First-principles data

[DFT-r2SCAN] La3Cu3BiSb3 [#161], temperature: 900, carriers: holes, doping: 19: hole drift mobility along the second-best axis at T = 900 K from AMSET = 29 cm2/V·s, relative contribution of polar optical phonons to hole scattering in the pure crystal at 900 K = 94 %, intrinsic hole–polar-phonon scattering rate at 900 K = 47.6 per ps, AMSET carrier mobility at a p-type doping level of 10¹⁹ cm⁻³ and T = 900 K = 30 cm2/V·s, hole conductivity σp from AMSET (10¹⁹ holes/cm³, 900 K) = 350 S/cm, doping-optimised p-type AMSET power factor along the most favourable axis at 900 K = 62.5 μW/(cm K²)
[DFT-r2SCAN] La3AlPo6 [#36], temperature: 900, carriers: holes, doping: 19: hole drift mobility along the second-best axis at T = 900 K from AMSET = 5 cm2/V·s, relative contribution of polar optical phonons to hole scattering in the pure crystal at 900 K = 95 %, intrinsic hole–polar-phonon scattering rate at 900 K = 254.5 per ps, AMSET carrier mobility at a p-type doping level of 10¹⁹ cm⁻³ and T = 900 K = 6 cm2/V·s, hole conductivity σp from AMSET (10¹⁹ holes/cm³, 900 K) = 10 S/cm, doping-optimised p-type AMSET power factor along the most favourable axis at 900 K = 7.3 μW/(cm K²)